When Zn_{Tl} (site 1 of 2) in ordered K0.5Na0.5TlO (Cm, monoclinic) (1 in 12) is calculated with DFT (r2SCAN), the substitutional energy is 0.45 eV.
When Re_{Si} in tetragonal Pt2Si (1 in 8) is calculated with DFT-PBEsol, the substitutional energy is 4.75 eV.
When Cd substituting for Hg in CuHgF5 (C2/m) (1 in 4) is calculated with r2SCAN+D3(BJ)-ATM, the substitutional energy is -2.59 eV.
We ran DFT-PBEsol on Cl_{C} (next to 4 Hf, 1 Nb and 1 Ta) in ordered HfTa0.5Nb0.5C2 (I4/mmm, tetragonal) (1 in 16) and found that its substitutional energy is 1.81 eV.
We ran hybrid DFT (HSE06) on Ga substituting for Sn in CaLa2CSn (P2/m) (1 in 6) (remark: doubtful: it includes the strain energy of another functional's geometry) and found that its substitutional energy is 1.61 eV.
We ran r2SCAN+SOC on As substituting for P in La8P3NS3 (R-3m) (1 in 6) (remark: doubtful: it includes the strain energy of another functional's geometry) and found that its substitutional energy is 0.14 eV.
We ran r2SCAN+D3(BJ)-ATM+SOC on Ge_{Al} (site 5 of 6) in Al3N2P (Cm, monoclinic) (1 in 36) (remark: doubtful) and found that its substitutional energy is 3.12 eV.
We ran PET-OMAD-S (machine-learned potential) on Pb_{Al} (site 3 of 4) in Al2GaN2P (P3m1, trigonal) (1 in 16) and found that its substitutional energy is 3.53 eV.
When Mg_{Sc} in ordered Sc0.25In0.5Ga0.25N (Cm, monoclinic) (1 in 4) is calculated with hybrid DFT (HSE06), the substitutional energy is 3.87 eV.
When Ga substituting for Zn in MgNi4Zn (F-43m) (1 in 4) is calculated with hybrid DFT (HSE06), the substitutional energy is -0.35 eV.
When Cl_{O} in Rb2Cs2OBr2 (I4/mmm, tetragonal) (1 in 5) is calculated with DFT (r2SCAN), the substitutional energy is -0.04 eV.
We ran r2SCAN+rVV10 on Sn_{Zr} in Zr2Y3N4 (P-3m1, trigonal) (1 in 8) and found that its substitutional energy is 6.13 eV.
When Si_{P} (site 2 of 2) in Al6P2As3Sb (Pm, monoclinic) (1 in 8) is calculated with DFT-PBEsol, the substitutional energy is 2.20 eV.
When Sn_{Al} in AlInSrGe2 (P3m1, trigonal) (1 in 9) is calculated with DFT-PBEsol, the substitutional energy is 0.31 eV.
We ran TM on Bi_{Ti} in Au4Ti (C2/m, monoclinic) (1 in 6) (remark: doubtful: it includes the strain energy of another functional's geometry) and found that its substitutional energy is 2.13 eV.
When Cd_{Ga} (site 1 of 3) in ordered Sc0.25In0.375Ga0.375N (P3m1, trigonal) (1 in 12) is calculated with r2SCAN+D3(BJ), the substitutional energy is 3.12 eV.
When As_{Sn} in SnCuCa (Pnma, orthorhombic) (1 in 8) is calculated with hybrid DFT (HSE06), the substitutional energy is -0.88 eV.
We ran MACE-MPA-0 (machine-learned potential) on O_{N} (site 2 of 2) in CdSiN2 (Pna21, orthorhombic) (1 in 16) and found that its substitutional energy is -2.43 eV.
We ran DFT (r2SCAN) on Li_{Mg} in AgPt9Mg2 (P4/mmm, tetragonal) (1 in 4) and found that its substitutional energy is 0.81 eV.
We ran DFT (r2SCAN) on Sc substituting for Sr in SrCaAg2 (P4/mmm) (1 in 8) and found that its substitutional energy is 0.46 eV.
When Ca substituting for Cr in L12 CrPt3 (Pm-3m) (1 in 8) is calculated with r2SCAN+rVV10, the substitutional energy is -0.62 eV.
We ran vdW-DF2 on Mn substituting for Ru in NaCa3RuO6 (R-3c) (1 in 4) (remark: not the ground state; doubtful: it includes the strain energy of another functional's geometry) and found that its substitutional energy is -1.69 eV.
When Hf_{Zr} in TaZrK2O6 (Fm-3m, cubic) (1 in 4) is calculated with DFT (r2SCAN) (remark: doubtful), the substitutional energy is -0.24 eV.
When La_{Y} in Ni9Y2Mg (C2/m, monoclinic) (1 in 6) is calculated with DFT-PBEsol, the substitutional energy is 0.49 eV.